r²SCAN run on (112) monoclinic LaYScAlO6 surface in P21 finished: surface energy = 1.4 J/m²
r²SCAN run on Sr3Sc2O6 in I4/mmm, (100) surface finished: surface energy = 0.9 J/m²
r²SCAN run on (01-13) trigonal BaCuAlSi2S7 surface in P31 (remark: may be polar) finished: surface energy = 0.5 J/m²
r²SCAN run on (112) tetragonal ZrOsB surface in I41md (remark: perhaps lowered by a distortion) finished: surface energy = 1.6 J/m²
r²SCAN run on (0001) hexagonal Zr2Ta2GaB6 surface in P-6m2 finished: surface energy = 2.6 J/m²
r²SCAN run on (112) tetragonal Hf8Ga4N surface in P4/mmm finished: surface energy = 1.9 J/m²
r²SCAN run on (312) tetragonal Ti3P surface in I-4 finished: surface energy = 2.3 J/m²
r²SCAN run on (010) orthorhombic MgIn2SnN4 surface in Pmn21 finished: surface energy = 1.5 J/m²
r²SCAN run on (100) tetragonal Na3CuTa4O12 surface in P-4m2 finished: surface energy = 1.0 J/m²
r²SCAN run on (0001) hexagonal Pt3In2Sn surface in P6/mmm (remark: perhaps lowered by a distortion) finished: surface energy = 0.8 J/m²
r²SCAN run on V4N in P3121, (02-23) surface finished: surface energy = 2.4 J/m²
r²SCAN run on (210) tetragonal NaCuTa2O6 surface in P42/nmc finished: surface energy = 1.3 J/m²
r²SCAN run on (0001) rhombohedral Ni3InSn surface in R-3m, spin polarisation off finished: surface energy = 1.2 J/m²
GGA-PBEsol run on (111) orthorhombic Zr3P surface in Pnma finished: surface energy = 2.1 J/m²
r²SCAN run on (103) tetragonal ZrTe surface in I41md finished: surface energy = 1.1 J/m²
r²SCAN run on ZnCr5S6 in P-31m, (11-21) surface finished: surface energy = 0.6 J/m²
r²SCAN run on (110) orthorhombic ZnIn2SnN4 surface in Pmn21 finished: surface energy = 1.4 J/m²
GGA-PBEsol run on (110) tetragonal LaErIr2 surface in P4/mmm finished: surface energy = 1.2 J/m²
r²SCAN run on (21-30) hexagonal Hf6CoSb2 surface in P-62m, spin polarisation off finished: surface energy = 1.8 J/m²
r²SCAN run on (110) rock-salt TaN surface (remark: perhaps lowered by a distortion) finished: surface energy = 1.6 J/m²
r²SCAN run on (211) cubic Hf3TaO surface in Pm-3m finished: surface energy = 2.2 J/m²
r²SCAN run on (021) orthorhombic CoNi3 surface in Pmma finished: surface energy = 2.3 J/m²
r²SCAN run on (001) tetragonal Hf3Zr3TaOs2 surface in I4mm finished: surface energy = 1.4 J/m²
r²SCAN run on TaIr6Ga in Fm-3m, (110) surface finished: surface energy = 2.7 J/m²